First-principles data

LiPt2 (Fd-3m, no. 227); r²SCAN; main component Vzz of the EFG tensor at Pt: -17.4 ×10²¹ V/m²; (Vxx − Vyy)/Vzz at the Pt site: 0.00
niocalite Ca7FNbO17Si4, O antisite on the F site (O_F); r2SCAN with HSE06 band edges; charge-state transition level (0/+1) referenced to the VBM: 1.05 eV; charge-state transition level (0/+1) under the CBM: 4.53 eV; charge-state transition level (-1/0) referenced to the VBM: 1.70 eV; charge-state transition level (-1/0) under the CBM: 3.89 eV